Computed values

[B3LYP-D4/C-PCM with 12 explicit outer waters] [Ca(C2H6O7P2)(H2O)5] dissolved in water, capped trigonal prismatic, singlet, ligand bound by 2 phosphoryl O, protonated at alcohol O and phosphoryl O ×2; ligand, in any protonation state: 1-hydroxyethane-1,1-diphosphonate: mean bond length from Ca to the ligand's phosphoryl O = 2.315 Å, mean bond length from Ca to water = 2.478 Å, number of hydrogen bonds donated to the outer waters = 8, number of hydrogen bonds accepted from the outer waters = 9